Simulation summary

NbO(PO4) (Cc) / DFT (r2SCAN) / hydrostatic piezoelectric charge coefficient 9.1 pC/N / maximum shear piezoelectric coefficient 20.5 pC/N / k²_max (thickness-shear mode) 17.4 %
WNbCsO₆ (Ima2, No. 46) / DFT (r2SCAN) / hydrostatic piezoelectric charge coefficient 5.6 pC/N / lowest eigenvalue of the piezoelectric strain tensor d_3jk (field along polar axis 3) -28.9 pC/N / maximum shear piezoelectric coefficient 111.6 pC/N / k²_max (thickness-shear mode) 37.1 %
GaNd₃O₆ (Cmc2₁, No. 36) / DFT (r2SCAN) / hydrostatic piezoelectric charge coefficient 0.8 pC/N / lowest eigenvalue of the piezoelectric strain tensor d_3jk (field along polar axis 3) -0.8 pC/N / maximum shear piezoelectric coefficient 6.6 pC/N / k²_max (thickness-shear mode) 1.5 %
lithium tetrachlorozincate (I4̄2m, No. 121) / DFT (r2SCAN) / hydrostatic piezoelectric charge coefficient 0.0 pC/N / maximum shear piezoelectric coefficient 22.5 pC/N / k²_max (thickness-shear mode) 6.8 %
LiDyTi2O6 (Pmn21) / DFT (r2SCAN) / hydrostatic piezoelectric charge coefficient 15.1 pC/N / lowest eigenvalue of the piezoelectric strain tensor d_3jk (field along polar axis 3) -7.6 pC/N / maximum shear piezoelectric coefficient 74.1 pC/N / k²_max (thickness-shear mode) 36.4 %
monoclinic strontium aluminate / DFT (r2SCAN) / hydrostatic piezoelectric charge coefficient 4.7 pC/N / lowest eigenvalue of the piezoelectric strain tensor d_3jk (field along polar axis 3) -4.5 pC/N / maximum shear piezoelectric coefficient 10.4 pC/N / k²_max (thickness-shear mode) 4.6 %
Ti₂HoNaO₆ (Pmc2₁, No. 26) / DFT (r2SCAN) / hydrostatic piezoelectric charge coefficient 17.2 pC/N / lowest eigenvalue of the piezoelectric strain tensor d_3jk (field along polar axis 3) -3.1 pC/N / maximum shear piezoelectric coefficient 54.1 pC/N / k²_max (thickness-shear mode) 31.7 %
InB₅O₁₀H₂ (C2, No. 5) / DFT (r2SCAN) / hydrostatic piezoelectric charge coefficient 3.4 pC/N / lowest eigenvalue of the piezoelectric strain tensor d_3jk (field along polar axis 3) -0.8 pC/N / maximum shear piezoelectric coefficient 2.9 pC/N / k²_max (thickness-shear mode) 1.0 %